We ran r2SCAN meta-GGA on CaLaIr₄Si₄ [P4/mmm] and found that its plasma frequency is 4.11 eV, its rms Fermi velocity is 6.07 ×10⁵ m/s, its resistivity times mean free path is 18.4 ×10⁻¹⁶ Ω m², its lowest plasma frequency is 3.59 eV, its highest plasma frequency is 5.00 eV and its resistivity times mean free path along best axis is 12.6 ×10⁻¹⁶ Ω m².
We ran r2SCAN meta-GGA on Hf₂Cu [C2/m] and found that its plasma frequency is 2.89 eV, its rms Fermi velocity is 2.76 ×10⁵ m/s, its resistivity times mean free path is 17.9 ×10⁻¹⁶ Ω m², its lowest plasma frequency is 2.27 eV, its highest plasma frequency is 3.22 eV and its resistivity times mean free path along best axis is 14.8 ×10⁻¹⁶ Ω m².
We ran r2SCAN meta-GGA on Na₃Ce₂ThS₆ [C2/m] and found that its plasma frequency is 0.80 eV, its rms Fermi velocity is 0.95 ×10⁵ m/s, its resistivity times mean free path is 84.1 ×10⁻¹⁶ Ω m², its lowest plasma frequency is 0.55 eV, its highest plasma frequency is 0.94 eV and its resistivity times mean free path along best axis is 64.4 ×10⁻¹⁶ Ω m².
When Fe₄Ni₃ [P1̄] is calculated with r2SCAN meta-GGA, the plasma frequency is 5.88 eV, the rms Fermi velocity is 4.63 ×10⁵ m/s, the resistivity times mean free path is 9.70 ×10⁻¹⁶ Ω m², the lowest plasma frequency is 5.71 eV, the highest plasma frequency is 6.02 eV and the resistivity times mean free path along best axis is 8.99 ×10⁻¹⁶ Ω m².
We ran r2SCAN meta-GGA on YbOsO₃ [Cmcm] and found that its plasma frequency is 1.28 eV, its rms Fermi velocity is 0.76 ×10⁵ m/s, its resistivity times mean free path is 32.7 ×10⁻¹⁶ Ω m², its lowest plasma frequency is 0.26 eV, its highest plasma frequency is 1.76 eV and its resistivity times mean free path along best axis is 20.9 ×10⁻¹⁶ Ω m².
When Ba₄SrSb₃O₁₂ [Im3̄m] is calculated with r2SCAN meta-GGA, the plasma frequency is 2.01 eV, the rms Fermi velocity is 4.65 ×10⁵ m/s and the resistivity times mean free path is 57.2 ×10⁻¹⁶ Ω m².
We ran r2SCAN+rVV10 on SrPtBi [I41md] and found that its plasma frequency is 3.37 eV, its rms Fermi velocity is 5.94 ×10⁵ m/s, its resistivity times mean free path is 26.2 ×10⁻¹⁶ Ω m², its lowest plasma frequency is 3.08 eV, its highest plasma frequency is 3.51 eV and its resistivity times mean free path along best axis is 23.6 ×10⁻¹⁶ Ω m².
We ran r2SCAN meta-GGA on Pt₉ZnSn₂ [P4/mmm] and found that its plasma frequency is 2.80 eV, its rms Fermi velocity is 2.82 ×10⁵ m/s, its resistivity times mean free path is 19.1 ×10⁻¹⁶ Ω m², its lowest plasma frequency is 2.02 eV, its highest plasma frequency is 3.12 eV and its resistivity times mean free path along best axis is 15.9 ×10⁻¹⁶ Ω m².